Simulation summary

When the selenium–vacancy complex (SeP–VIn) in InP (indium monophosphide) (q = -1, S = 1/2, approximate Cs symmetry) is calculated with PBEsol on HSE06 geometries, the total net spin on indium atoms is 0.06 electrons, the total net spin on phosphorus atoms is 0.93 electrons and the total net spin on selenium atoms is 0.01 electrons.

We ran DD-PBE0 on HSE06 geometries on the nitrogen–nitrogen complex (NO–NO) in c-diindium trioxide (+2 charge state, S = 1, near-C2 symmetry) and found that its total net spin on indium atoms is 0.14 electrons, its total net spin on nitrogen atoms is 1.67 electrons and its total net spin on oxygen atoms is 0.19 electrons.